Calculated properties

Within r²SCAN+rVV10, SiH4 adsorbed on the hydroxylated monoclinic HfO2 (-111) surface (2.3 terminal OH/nm² and 2.3 bridging OH/nm²) (intact molecule, surface coverage 0.76 nm^-2) is found to have a deformation energy of the substrate of 0.75 eV, an adsorbate contribution to the deformation energy of 2.01 eV, an interaction energy of the strained adsorbate and surface in the distortion/interaction analysis of -3.33 eV, a dispersion component of the adsorption energy from the nonlocal correlation functional of -0.26 eV, an adsorption-induced change in zero-point energy of 0.11 eV and a highest harmonic ν̃ of the adsorbate of 2256 cm-1. An O atom (bonded to 1 In, 1 Ga and 1 Zn; 3.96 Å from the defect) at interstitial H (charge +1; as a hydroxyl; nearest metals Zn at 2.5 Å, In at 2.6 Å, Zn at 2.6 Å, In at 2.8 Å and In at 3.0 Å) in low-density non-crystalline InGaZnO4 (mass density 4.75 g/cm³) was studied in HSE06 on r²SCAN geometries (remark: such values missed their lab check; a learned potential made the glass), where its ¹⁷O NMR quadrupolar coupling parameter C_Q equals 4.12 MHz. AlCl3 on Ru(0001) with every fcc hollow filled by H (intact molecule, surface coverage 0.99 nm^-2) was studied in rev-vdW-DF2, where its minimum Al-Ru distance between adsorbate Al and surface Ru equals 2.82 Å. Within PBEsol ΔSCF on r²SCAN+rVV10 geometries, a C atom (in a molecule with no bond to the surface; bonded to 2 H, O and C) of intact adsorbed SiMe3(OEt) on SiO2(101) (α-cristobalite, single SiOH: 4.9 nm⁻²) (adsorbate coverage of 0.61 per nm²) (remark: not checked against measurements) is found to have a core-level C 1s binding-energy shift (relative to C bonded to 2 H, O and C in gaseous SiMe3(OEt)) of 0.00 eV. Within HSE06 hybrid DFT, an N vacancy near the interface of SiO2 on the polar faces of GaN (5.9 Å into the GaN from interface 2, the N face, (000-1), of GaN against SiO2, at a site bonded to 4 Ga) (remark: one site in one model) is found to have a total spin magnetic moment (q = 0) of 1 μ_B, a shortest Ga-Ga distance across the vacancy in charge state 0 of 2.89 Å and a maximum Hirshfeld spin moment on a single atom (Ga), charge state 0 of 0.16 μ_B. Within ωB97M-V//r²SCAN+rVV10, the reaction SiHSiH3(g) + H* → SiH2(SiH3)* (insertion in a surface bond) at a surface Si atom on H-covered Si(111) (surface supercell of 1.15 nm²) (remark: not checked against measurements; a structure isn't fully relaxed) is found to have a reaction energy from separated reactants to product of -2.80 eV. the Si(OH)2-Si + F⁻ reaction in water (Si–Si cleavage, (100)-like edge of the H-capped Si10 cage) (with 3 extra explicit water molecules and 1 M etchant, via an associative route) was studied in ωB97M-V/SMD//B3LYP-D4 (remark: this method missed its lab check), where its free energy of the pre-reaction complex with respect to the isolated reactants at 25 °C equals 12.5 kJ/mol, its Gibbs free energy of the first transition state (Si-F bond formation) relative to the separated reactants at 25 °C equals 33.2 kJ/mol, its free energy of intermediate 1 (adduct) at 25 °C with respect to the separated reactants equals 21.8 kJ/mol, its G(TS2) − G(separated reactants) for the Si–Si bond-breaking step at 25 °C equals 26.3 kJ/mol, its relative free energy of the bond-cleaved second intermediate bearing a new group on its center (25 °C, sum of isolated reactants set to zero) equals 5.8 kJ/mol and its ΔG(separated reactants → H-transfer TS3) at 25 °C equals 21.6 kJ/mol. The reaction [C11H19O2]* + Hf(NMe2)4 → NMe2* + [C11H19O2]Hf(NMe2)3* (Hf(NMe2)4 = tetrakis(dimethylamido)hafnium) at a full inhibitor layer of 2,2,6,6-tetramethyl-3,5-heptanedione (enol) (bound by Hthd → C11H19O2* + ½ H2; 1.3 per nm²) on bare tungsten(110) (supercell area of 1.48 nm²) was studied in optB88-vdW//r²SCAN+rVV10 (remark: not checked against measurements; from a constrained structure, not a true saddle), where its TS energy relative to separated reactants equals 4.14 eV and its activation energy E_a referenced to the adsorbed state equals 5.23 eV.